Simulation summary

We ran PBEsol on a (0001)-oriented ErH3O3 surface (P63/m, no. 176) (d_slab = 5.2 Å) (remark: not the ground state; doubtful: the run may have ended in a false, metastable or unconverged electronic or spin state) and found that its electron affinity χ is 4.39 eV. When a (001)-oriented AgYCaS3 surface (P21/m, no. 11) (d_slab = 8.8 Å) is calculated with r2SCAN+SOC, the electron affinity χ is 3.63 eV. When a free-standing 2D crystal of BSe (boron monoselenide) (Fmm2, no. 42) (2 monolayers) is calculated with LDA (remark: doubtful: the result may owe much to the strain of another method's geometry), the electron affinity χ is 3.40 eV. We ran vdW-DF2 on a (010)-oriented Cd5MgTe6 surface (Cm, no. 8) (d_slab = 13.7 Å) and found that its electron affinity χ is 4.45 eV. Measurements on GaSe (phase not stated) find an electron affinity of 3.35 eV. When a free-standing 2D crystal of γ′-gallium selenide (2 monolayers) is calculated with r2SCAN+D3(BJ), the electron affinity χ is 3.76 eV. When a (010)-oriented Pb4SSe3 surface (C2/m, no. 12) (d_slab = 6.4 Å) is calculated with HSE06, the electron affinity χ is 4.16 eV. When a (100)-oriented SnMgNa2Se4 surface (I-4, no. 82) (d_slab = 10.3 Å) is calculated with HISS, the electron affinity χ is 3.79 eV. When a sheet of VTe2H (R3m) (2 layers) is calculated with r2SCAN, the electron affinity χ is 4.08 eV. When a free-standing 2D crystal of MoWSSe3 (Pm, no. 6) (thickness 1 layer) is calculated with r2SCAN (remark: doubtful), the electron affinity χ is 4.12 eV. When a (010)-oriented SnGeBi2Se5 surface (Cm, no. 8) (d_slab = 11.6 Å) is calculated with HSE06, the electron affinity χ is 3.53 eV. We ran HISS on a (100) slab of K3VO4 (potassium orthovanadate) (I-42m, no. 121) (d_slab = 5.6 Å) and found that its electron affinity χ is 0.65 eV. We ran LDA on a (100)-oriented β-silver aluminate surface (d_slab = 13.4 Å) and found that its electron affinity χ is 5.07 eV. We ran r2SCAN on a (100)-oriented zircon gadolinium vanadate surface (d_slab = 3.6 Å) and found that its electron affinity χ is 3.57 eV. We ran HISS on a (100)-oriented Au3Rb5O2 surface (Pbam, no. 55) (d_slab = 11.0 Å) and found that its electron affinity χ is 1.69 eV. When a (11-20)-oriented Cd3Mg2S5 surface (R-3m, no. 166) (d_slab = 7.5 Å) is calculated with TASK, the electron affinity χ is 3.21 eV. When a (100) film of HfO2 (about 7 Å thick) is calculated with PBEsol, the electron affinity χ is 2.10 eV. We ran PBEsol on a (11-20)-oriented InBP2 surface (P3m1, no. 156) (d_slab = 5.4 Å) and found that its electron affinity χ is 4.76 eV. When a (10-10)-oriented IrNaRb2Br6 surface (P-3m1, no. 164) (d_slab = 19.1 Å) is calculated with vdW-DF, the electron affinity χ is 2.83 eV. We ran HSE06+D3 on a free-standing 2D crystal of H3CdSI3 (P1, no. 1) (thickness 1 layer) (remark: doubtful) and found that its electron affinity χ is 2.61 eV. When the (11-20) surface of MgYAlGe2 (P3m1) (8.5 Å film) is calculated with HISS, the electron affinity χ is 3.51 eV. When a (010)-oriented Cd2MgSTe2 surface (Cm, no. 8) (d_slab = 6.6 Å) is calculated with HISS+SOC, the electron affinity χ is 3.30 eV. When a (11-20)-oriented Zn3Hg2Te5 surface (R3m, no. 160) (d_slab = 4.4 Å) is calculated with HSE06, the electron affinity χ is 3.17 eV. We ran vdW-DF-cx on a free-standing 2D crystal of SiSSe (P21/c, no. 14) (3 monolayers) (remark: doubtful: the cell may not be fully relaxed) and found that its electron affinity χ is 3.38 eV. When a sheet of Mo2S3Te (Pmc21) (3 layers) is calculated with LDA (remark: doubtful), the electron affinity χ is 6.07 eV.